Q: What does r2SCAN meta-GGA give for an ultrathin sheet of InSbTe3?
A: The electron affinity χ is 5.0 eV.